{"formula": "Br-covered Ni(111) (1.2 Br atoms per nm² on the terrace)", "case": "etch step *NiBr + *Br → NiBr2(g) (the Ni is an adatom, and takes Br from the terrace), cell area 0.83 nm²", "xc": "RPBE//r2SCAN+rVV10", "remark": "not checked against measurements; a higher saddle may lie on the way; the open-shell product is less sure", "highest overall barrier between any state and a later state, with the desorption step counted [eV]": 1.93}
{"formula": "inward diffusion of N at the Rh(100) surface", "case": "the most weakly bound atom of an adsorbed layer of 5.2 N atoms/nm² (3 per cell), with the others left on the surface, from its most stable site on the surface to that up to 2.15 Å deep", "xc": "RPBE on rescaled rev-vdW-DF2 geometries", "remark": "not checked against measurements", "Ea (overall, without ZPE) [eV]": 1.38}
{"formula": "α-AlF3(01-12) at its fivefold site", "case": "ligand transfer F* + SiCl(CH3)3 → Cl* + SiF(CH3)3, which hands Cl to a top Al atom (originally bonded to 5 F), 1.92 nm² cell", "xc": "ωB97M-V//r2SCAN+rVV10", "remark": "r2SCAN+rVV10 missed its lab check on barriers; a more strongly bound state lies off this path; the ligand ends on another atom", "highest overall barrier between any state and a later state, with the desorption step counted [eV]": 1.14}
{"formula": "ZnF2(110)", "case": "ligand transfer F* + SiCl4 → Cl* + SiFCl3, which hands Cl to a top Zn atom (originally bonded to 5 F), 1.65 nm² cell", "xc": "HSE06-D3(BJ)//r2SCAN+rVV10", "remark": "r2SCAN+rVV10 missed its lab check on barriers; a more strongly bound state lies off this path", "highest overall barrier between any state and a later state, with the desorption step counted [eV]": 0.65}